First-principles data

polar o-phase (Pca21) HfO2 (100) film with 6 layers of metal ions and vacuum on both sides, polar axis c, with 2 HCl taken up on each face per 25 Å² cell / r2SCAN+rVV10 (remark: not checked against measurements) / polar displacement at the film center normalized to the bulk value (along the bulk polar direction) 95 % / magnitude of the in-plane cation–anion polar displacement at the film center 0.274 Å / mid-film cation–anion polar displacement (out-of-plane magnitude) 0.000 Å
polar o-phase (Pca21) ZrO2 (111) film with 10 layers of metal ions and vacuum on both sides, polar axis c, with 4 H2O taken up on each face and 1 × (H⁺ taken off on the positive face and H⁺ added on the negative face) per 46 Å² cell / r2SCAN+rVV10 (remark: not checked against measurements) / polar displacement at the film center normalized to the bulk value (along the bulk polar direction) 103 % / magnitude of the in-plane cation–anion polar displacement at the film center 0.237 Å / out-of-plane cation displacement relative to the anions at the slab centre (towards the positive face) 0.181 Å
polar o-phase (Pca21) Hf0.5Zr0.5O2 (110) film with 8 layers of metal ions and vacuum on both sides, polar axis c, Hf and Zr in alternate planes, with 1 HCl taken up on each face per 37 Å² cell / r2SCAN+rVV10 (remark: not checked against measurements) / polar displacement at the film center normalized to the bulk value (along the bulk polar direction) 92 % / magnitude of the in-plane cation–anion polar displacement at the film center 0.265 Å / mid-film cation–anion polar displacement (out-of-plane magnitude) 0.000 Å